{"compound": "dissociation of adsorbed SiCH3 into adsorbed CH3 and Si on Ir(111)", "method": "rev-vdW-DF2", "breaking C-Si bond distance at the TS [Å]": 2.18, "rigid-slab imaginary frequency at the first-order saddle point, given as a positive number [cm⁻¹]": 258, "net Bader charge of the adsorbate at the transition state [e]": 0.85, "zero-point energy contribution to the forward activation barrier [eV]": -0.06}
{"compound": "the reaction SiCH3* → CH3* + Si* on Si-terminated NiSi2(111)", "method": "rev-vdW-DF2", "breaking C-Si bond distance at the TS [Å]": 2.22, "rigid-slab imaginary frequency at the first-order saddle point, given as a positive number [cm⁻¹]": 274, "net Bader charge of the adsorbate at the transition state [e]": -0.07, "zero-point energy contribution to the forward activation barrier [eV]": -0.05}
{"compound": "the reaction SiHCH3* → CH3* + SiH* on Si-terminated C49-TiSi2(021) (axes a < c < b)", "method": "rev-vdW-DF2", "breaking C-Si bond distance at the TS [Å]": 2.17, "rigid-slab imaginary frequency at the first-order saddle point, given as a positive number [cm⁻¹]": 261, "net Bader charge of the adsorbate at the transition state [e]": -0.35, "zero-point energy contribution to the forward activation barrier [eV]": -0.04}
{"compound": "SiCH3* + H* -> CH4* + Si* step on the Co(0001) slab", "method": "rev-vdW-DF2", "breaking C-Si bond distance at the TS [Å]": 2.19, "forming C-H bond distance at the TS [Å]": 1.41, "rigid-slab imaginary frequency at the first-order saddle point, given as a positive number [cm⁻¹]": 1274, "net Bader charge of the adsorbate at the transition state [e]": 0.38, "zero-point energy contribution to the forward activation barrier [eV]": -0.06}
{"compound": "SiCl2CH2CHCH2* → CH2CHCH2* + SiCl2* on Co/Si-terminated CoSi(100)", "method": "rev-vdW-DF2", "breaking C-Si bond distance at the TS [Å]": 2.50, "rigid-slab imaginary frequency at the first-order saddle point, given as a positive number [cm⁻¹]": 140, "net Bader charge of the adsorbate at the transition state [e]": -0.54, "zero-point energy contribution to the forward activation barrier [eV]": -0.03}
{"compound": "reaction SiCH3* → CH3* + Si* on Si-terminated hexagonal MoSi2(10-11)", "method": "rev-vdW-DF2", "breaking C-Si bond distance at the TS [Å]": 2.20, "rigid-slab imaginary frequency at the first-order saddle point, given as a positive number [cm⁻¹]": 241, "net Bader charge of the adsorbate at the transition state [e]": -0.19, "zero-point energy contribution to the forward activation barrier [eV]": -0.04}
{"compound": "SiF3CH3* → CH3* + SiF3* on Ni/Si-terminated NiSi(111)", "method": "rev-vdW-DF2", "breaking C-Si bond distance at the TS [Å]": 2.08, "rigid-slab imaginary frequency at the first-order saddle point, given as a positive number [cm⁻¹]": 208, "net Bader charge of the adsorbate at the transition state [e]": -0.31, "zero-point energy contribution to the forward activation barrier [eV]": -0.04}
{"compound": "loss of SiCl2 from cyclo[C(CH2CH3)(SiCl2)CHCHCHCH](a) to give EtCp(a) + SiCl2(a) on CoSi2 (Si-terminated (111) surface)", "method": "rev-vdW-DF2", "breaking C-Si bond distance at the TS [Å]": 2.70, "rigid-slab imaginary frequency at the first-order saddle point, given as a positive number [cm⁻¹]": 133, "net Bader charge of the adsorbate at the transition state [e]": -1.15, "zero-point energy contribution to the forward activation barrier [eV]": -0.04}
{"compound": "SiI2CH2CHCH2* decomposition to CH2CHCH2* + SiI2* on an Si-terminated PtSi(011) slab with axes labelled so that b < a < c", "method": "rev-vdW-DF2", "remark": "a lower path, on which other bonds change too, may exist", "breaking C-Si bond distance at the TS [Å]": 2.79, "rigid-slab imaginary frequency at the first-order saddle point, given as a positive number [cm⁻¹]": 162, "net Bader charge of the adsorbate at the transition state [e]": -0.64, "zero-point energy contribution to the forward activation barrier [eV]": -0.03}
{"compound": "dissociation of Si(CH3)(OC(CH3)(CHC(CH3)(O)))* into SiOC(CH3)(CHC(CH3)(O))* and CH3* on the Ni(111) surface", "method": "rev-vdW-DF2", "breaking C-Si bond distance at the TS [Å]": 2.62, "rigid-slab imaginary frequency at the first-order saddle point, given as a positive number [cm⁻¹]": 140, "net Bader charge of the adsorbate at the transition state [e]": -0.08, "zero-point energy contribution to the forward activation barrier [eV]": -0.05}
{"compound": "the reaction cyclo[C(CH2CH3)(SiI2)CHCHCHCH]* → (EtCp)* + SiI2* on Ru/Si-terminated CsCl-type RuSi(110)", "method": "rev-vdW-DF2", "breaking C-Si bond distance at the TS [Å]": 2.99, "rigid-slab imaginary frequency at the first-order saddle point, given as a positive number [cm⁻¹]": 109, "net Bader charge of the adsorbate at the transition state [e]": -0.06, "zero-point energy contribution to the forward activation barrier [eV]": -0.05}
{"compound": "bond scission of adsorbed SiBr2CH3 that gives CH3* and SiBr2* on the Si-terminated (110) surface of Mo3Si", "method": "rev-vdW-DF2", "breaking C-Si bond distance at the TS [Å]": 2.31, "rigid-slab imaginary frequency at the first-order saddle point, given as a positive number [cm⁻¹]": 254, "net Bader charge of the adsorbate at the transition state [e]": -0.55, "zero-point energy contribution to the forward activation barrier [eV]": -0.03}
{"compound": "reaction SiC* → C* + Si* on Si-terminated MnP-type RhSi(011) (axes b < a < c)", "method": "rev-vdW-DF2", "breaking C-Si bond distance at the TS [Å]": 2.50, "rigid-slab imaginary frequency at the first-order saddle point, given as a positive number [cm⁻¹]": 106, "net Bader charge of the adsorbate at the transition state [e]": -1.19, "zero-point energy contribution to the forward activation barrier [eV]": -0.03}
{"compound": "splitting of SiHCH3* into co-products CH3* and SiH* on the (110) face of molybdenum", "method": "rev-vdW-DF2", "breaking C-Si bond distance at the TS [Å]": 2.20, "rigid-slab imaginary frequency at the first-order saddle point, given as a positive number [cm⁻¹]": 289, "net Bader charge of the adsorbate at the transition state [e]": -0.46, "zero-point energy contribution to the forward activation barrier [eV]": -0.04}
{"compound": "SiCH3* + H* → CH4* + Si* on the Ni-terminated δ-Ni2Si(100) surface (b < a < c)", "method": "rev-vdW-DF2", "breaking C-Si bond distance at the TS [Å]": 2.16, "forming C-H bond distance at the TS [Å]": 1.40, "rigid-slab imaginary frequency at the first-order saddle point, given as a positive number [cm⁻¹]": 1297, "net Bader charge of the adsorbate at the transition state [e]": 0.48, "zero-point energy contribution to the forward activation barrier [eV]": -0.04}
{"compound": "reaction cyclo[C(CH3)(NCH3)N(CH3)Si]* → SiN(C(CH3)(NCH3))(CH3)* on Ru(10-11)", "method": "rev-vdW-DF2", "remark": "DFT didn't follow the whole path", "breaking C-Si bond distance at the TS [Å]": 2.50, "rigid-slab imaginary frequency at the first-order saddle point, given as a positive number [cm⁻¹]": 94, "net Bader charge of the adsorbate at the transition state [e]": 0.25, "zero-point energy contribution to the forward activation barrier [eV]": -0.01}
{"compound": "the reaction SiBrCH3* → CH3* + SiBr* on Si-terminated tetragonal WSi2(112)", "method": "rev-vdW-DF2", "remark": "a much lower path may exist", "breaking C-Si bond distance at the TS [Å]": 2.11, "rigid-slab imaginary frequency at the first-order saddle point, given as a positive number [cm⁻¹]": 120, "net Bader charge of the adsorbate at the transition state [e]": -0.30, "zero-point energy contribution to the forward activation barrier [eV]": -0.05}
{"compound": "SiCH3(ads) + H(ads) → CH4(ads) + Si(ads) on Si-terminated TaSi2(10-12)", "method": "rev-vdW-DF2", "breaking C-Si bond distance at the TS [Å]": 2.18, "forming C-H bond distance at the TS [Å]": 1.37, "rigid-slab imaginary frequency at the first-order saddle point, given as a positive number [cm⁻¹]": 1230, "net Bader charge of the adsorbate at the transition state [e]": -0.07, "zero-point energy contribution to the forward activation barrier [eV]": -0.06}
{"compound": "surface reaction SiICH3* → CH3* + SiI* on the Si termination of TiSi(210) indexed with b < c < a", "method": "rev-vdW-DF2", "breaking C-Si bond distance at the TS [Å]": 2.94, "rigid-slab imaginary frequency at the first-order saddle point, given as a positive number [cm⁻¹]": 106, "net Bader charge of the adsorbate at the transition state [e]": -0.82, "zero-point energy contribution to the forward activation barrier [eV]": -0.08}
{"compound": "SiCH3(ads) + H(ads) → CH4(ads) + Si(ads) on Si-terminated NbSi2(10-12)", "method": "rev-vdW-DF2", "breaking C-Si bond distance at the TS [Å]": 2.14, "forming C-H bond distance at the TS [Å]": 1.40, "rigid-slab imaginary frequency at the first-order saddle point, given as a positive number [cm⁻¹]": 1371, "net Bader charge of the adsorbate at the transition state [e]": -0.09, "zero-point energy contribution to the forward activation barrier [eV]": -0.10}
{"compound": "splitting of SiH(CH3)2* into co-products SiHCH3* and CH3* on the (110) face of tungsten", "method": "rev-vdW-DF2", "breaking C-Si bond distance at the TS [Å]": 2.37, "rigid-slab imaginary frequency at the first-order saddle point, given as a positive number [cm⁻¹]": 279, "net Bader charge of the adsorbate at the transition state [e]": -0.50, "zero-point energy contribution to the forward activation barrier [eV]": -0.04}
{"compound": "the reaction SiICH2CHCH2* → CH2CHCH2* + SiI* on Si-terminated IrSi(011) (axes b < a < c)", "method": "rev-vdW-DF2", "breaking C-Si bond distance at the TS [Å]": 2.49, "rigid-slab imaginary frequency at the first-order saddle point, given as a positive number [cm⁻¹]": 114, "net Bader charge of the adsorbate at the transition state [e]": -0.28, "zero-point energy contribution to the forward activation barrier [eV]": -0.04}
{"compound": "SiC(ads) → C(ads) + Si(ads) on Rh(111)", "method": "rev-vdW-DF2", "breaking C-Si bond distance at the TS [Å]": 2.26, "rigid-slab imaginary frequency at the first-order saddle point, given as a positive number [cm⁻¹]": 146, "net Bader charge of the adsorbate at the transition state [e]": 0.27, "zero-point energy contribution to the forward activation barrier [eV]": -0.01}
{"compound": "the reaction SiHCH3* → CH3* + SiH* on Si-terminated ZrSi2(021) (axes c < a < b)", "method": "rev-vdW-DF2", "breaking C-Si bond distance at the TS [Å]": 2.23, "rigid-slab imaginary frequency at the first-order saddle point, given as a positive number [cm⁻¹]": 228, "net Bader charge of the adsorbate at the transition state [e]": -0.43, "zero-point energy contribution to the forward activation barrier [eV]": -0.04}